Simulation summary

Compound, Symmetry, Method, Remark, Lowest Γ-point phonon frequency excluding acoustic modes (imaginary reported as negative) [cm⁻¹]
La2MgN3, Immm, MACE-MPA-0 (machine-learned potential), -, -99.53
Al4CuMnSc2, "Amm2, orthorhombic", SevenNet-l3i5 (machine-learned potential), -, 114.6
HfCdCu3O6, "R3m, rhombohedral", MACE-MPA-0 (machine-learned potential), -, -80.37
Al4Fe3Mn, "P4/mmm, tetragonal", LDA, -, 138.2
MnCoPd2Ni2, P2/m, r2SCAN, -, 50.73
Al4AuCo3, "P3m1, trigonal", rVV10, -, 36.74
Pb2VO4, I4/mmm, PET-OMat-S (machine-learned potential), -, -75.16
ordered Cs0.5K2.5P, "P3m1, trigonal", r2SCAN, -, 44.92
Hg3AuSr4, "Pmm2, orthorhombic", PBEsol, doubtful: it relaxed to a cell whose proportions differ from the given one's by over 8%, 27.20
CuNaC2, "P4/mmm, tetragonal", SevenNet-0 (machine-learned potential), -, 80.83
In6BaSi2, "P4/mmm, tetragonal", HSE06, -, 24.41
Fe3MnS4, "P-42m, tetragonal", PBEsol, -, 111.5
Mo2PdNiSi2, F-43m, PET-OMat-S (machine-learned potential), -, -27.54
CoAu4Ni2Cu, P4mm, EAM (force field), -, 44.68
GaCu2Sr2Ge3, "Amm2, orthorhombic", PBEsol, -, 61.23
Zn4Cu4ScYSr2, "C2/m, monoclinic", PET-OMat-S (machine-learned potential), -, 53.11
Zr3HfSi2Ge2, "Pm, monoclinic", PET-MAD-S 1.6 (machine-learned potential), -, 105.5
Mn6Hf2B, "Fm-3m, cubic", PET-OMat-S (machine-learned potential), -, 51.58
SrMgSCl2, P2/m, rVV10, -, 58.23
CoAl7MoRu2, "Cm, monoclinic", PBEsol, -, 81.01
Zn7Se6Te, R3m, Stillinger-Weber (force field), -, 29.23
CdPb2S3, "Immm, orthorhombic", PET-OMat-S (machine-learned potential), -, -50.89
LuSiO, R-3m, HSE06, -, 95.51
CoNi5Si6, Pmm2, r2SCAN, -, 100.5
Rh3AgNi, "Cm, monoclinic", MACE-MPA-0 (machine-learned potential), -, 98.32
Ru2LaAsP, "I4mm, tetragonal", r2SCAN, -, 88.77
Rh2W, "I4/mmm, tetragonal", MACE-MPA-0 (machine-learned potential), -, 118.2
Hg2Pd4Mg3, "P-3m1, trigonal", PBEsol, -, 41.98
NbHf2Sb, "Ama2, orthorhombic", PET-OMAD-S (machine-learned potential), -, 81.44
La12CoAuIn4, P-62m, PBEsol, -, -28.90
MgNa2SnS4, I-4, PET-OMat-S (machine-learned potential), doubtful: it relaxed to a cell whose proportions differ from the given one's by over 8%, 85.34
Ni3PdTe8, C2/m, MACE-MPA-0 (machine-learned potential), -, 55.60